At the DFT-r2SCAN level, an O atom (bonded to 1 In, 1 Ga and 1 Zn; 2.81 Å from the defect) at an O vacancy (charge 0; the missing O was bonded to 1 In and 2 Ga; nearest metals Ga at 1.6 Å, In at 1.7 Å, Ga at 2.5 Å, Zn at 3.0 Å and Ga at 3.5 Å) in reduced-density amorphous InGaZnO<sub>4</sub> (ρ = 5.53 g cm⁻³) (remark: not checked against measurements; a learned potential made the glass; with the core hole its sign may differ) shows an O 1s binding energy shift in the initial-state approximation, relative to the O mean in the pristine film of -0.46 eV and an initial-state O 1s core-level binding energy shift relative to the same atom in the defect-free structure of -0.16 eV.